DFT results

Pt3Pd2Cu [P-3m1, #164], at 3 GPa; DFT (r2SCAN); cell parameter a: 2.732 angstrom; c-axis lattice parameter: 13.42 angstrom; ρ: 16.50 g/cm³; nearest-neighbor distance averaged over all atoms: 2.675 angstrom; shortest Pd nearest-neighbour distance: 2.732 angstrom; longest center-to-vertex distance in the Pd coordination polyhedron: 2.805 angstrom
Ga5Bi2AsSb2 [I-4m2, #119]; DFT (r2SCAN); calculated band gap: 0.00 eV
orthorhombic SrSnO3 [Pnma], +1.8% shear strain between [001] and [010]; r2SCAN+D3(BJ)-ATM; calculated band gap: 2.69 eV; vs observed: unstrained SrSnO3 (perovskite, Pnma): optical gap = 4.06 eV
RhSn2 [I4/mcm], +1% biaxial strain in the (110) plane; BLYP; electronic DOS in a window of about ±0.2 eV centered on the Fermi energy: 0.420 states/eV per atom
MgCdHg2Se4 [P3m1, #156], P3m1 order with 10% unlike pairs; SCAN+rVV10 (remark: doubtful: it includes the strain energy of another functional's geometry); ΔE relative to the P3m1 ordered structure (20% unlike pairs): -1.310 meV/atom
RuAl2 [I4/mmm]; DFT (r2SCAN); cell parameter a: 3.121 angstrom; c-axis lattice parameter: 8.439 angstrom; ρ: 6.262 g/cm³; nearest-neighbor distance averaged over all atoms: 2.584 angstrom; shortest Ru nearest-neighbour distance: 2.584 angstrom; longest center-to-vertex distance in the Ru coordination polyhedron: 3.121 angstrom; vs observed: RuAl2 (Fddd): density = 6.206 g/cm³ (X-ray)
ReTe2Cl12 [P-1, #2], -2.4% uniaxial strain along [001]; hybrid DFT (HSE06); calculated band gap: 2.36 eV
TaNbVWTe8 [Cm, #8]; r2SCAN+rVV10; calculated band gap: 0.00 eV
BaCu2Se4 [I4_1/a, #88]; hybrid DFT (HSE06) (remark: doubtful: it includes the strain energy of another functional's geometry); enthalpy of formation: -0.66 eV per atom
HfO3 [R-3m, #166]; DFT (r2SCAN); electronic DOS in a window of about ±0.4 eV centered on the Fermi energy: 1.149 states/eV per atom
Cr3Mo3Ge2 [R32]; MS-B86bl; electronic DOS in a window of about ±0.2 eV centered on the Fermi energy: 0.633 states/eV per atom
BaSn2Te3 [P-3m1, #164], P3m1 order with 33% unlike pairs; r2SCAN0 (remark: doubtful: it includes the strain energy of another functional's geometry); ΔE relative to the P-3m1 ordered structure (33% unlike pairs): -2.303 meV/atom